First-principles data

r2SCAN+U run on monoclinic BaBe2CoF8 (space group C2/m) finished: total magnetic moment per atom = 0.25 μ_B/atom
r2SCAN run on Zr2Ti3Cu2 (space group R3m) finished: total magnetic moment per atom = 0.00 μ_B/atom
r2SCAN run on orthorhombic AlCuHf (space group Amm2) finished: total magnetic moment per atom = 0.29 μ_B/atom
r2SCAN+rVV10 run on monoclinic Gd(C2O4)Cl·3H2O (space group P2_1/c) finished: total magnetic moment per atom = 0.41 μ_B/atom